Simulation summary

Q: What does r2SCAN meta-GGA give for Mg2Ir5ZnB2 (P4/mbm)?
A: The mean phonon frequency ⟨ω⟩ for Mg atoms is 255 cm⁻¹, the mean phonon frequency ⟨ω⟩ for Ir atoms is 130 cm⁻¹, the mean phonon frequency ⟨ω⟩ for Zn atoms is 212 cm⁻¹ and the mean phonon frequency ⟨ω⟩ for B atoms is 515 cm⁻¹.

Q: What does r2SCAN meta-GGA give for BaB4Se7 (Pmn2_1)?
A: The Ba RMS displacement per axis at 298 K is 0.112 Å, the B RMS displacement per axis at 298 K is 0.084 Å and the Se RMS displacement per axis at 298 K is 0.082 Å.